Simulation summary

Formula, Space group, Case, Theory, Median heat-carrier MFP [nm], Median group velocity v_g of the heat carriers [km s⁻¹], Median lifetime of heat-carrying phonons [ps]
MgTiIrGa, "F-43m, no. 216", temp. 300 K, r2SCAN, 8.3, 2.2, 4.2
CoSc2TiO6, "R3, no. 146", temp. 600 K, r²SCAN+U, 21, 4.0, 4.1
ordered Na0.5Li1.5Si3, "Pnma, no. 62", temp. 600 K, r2SCAN, 12, 3.8, 3.2
YbIn2Se4, "Cccm, no. 66", temp. 300 K, r²SCAN+rVV10, 14, 1.6, 8.0
dirubidium disulfide (Rb2S2), "Immm, no. 71", temp. 300 K, r²SCAN+rVV10, 29, 1.8, 15
CuAu-I-type GaSb0.5As0.5, -, temp. 300 K, r²SCAN+rVV10, 210, 2.3, 94
Sr2CaO3, "Fddd, no. 70", temp. 300 K, r2SCAN, 79, 3.5, 21
La4Ga6O15, "Ima2, no. 46", temp. 300 K, r2SCAN, 7.5, 2.2, 2.6
monoclinic lanthanum monosilicate, -, temp. 300 K, r2SCAN, 33, 2.9, 8.5
MgCrF6, "R-3, no. 148", temp. 300 K, r²SCAN+U, 18, 3.0, 5.3
indium trichloride (InCl3), "C2/m, no. 12", temp. 300 K, r²SCAN+rVV10, 24, 1.8, 12
SrAg2P4O12, "P4/nbm, no. 125", temp. 600 K, r2SCAN, 1.7, 1.9, 0.96
AgIn2SbTe2, "I-4m2, no. 119", temp. 300 K, r²SCAN+rVV10, 35, 1.5, 21
La3(TeO6)(BO3), P63, at 300 K, r2SCAN, 31, 2.6, 11
Sr2Ti4O9F2, "C2/m, no. 12", temp. 300 K, r2SCAN, 3.6, 2.9, 2.0
Zn3P2S8, P-4n2, at 300 K, r2SCAN, 86, 2.7, 26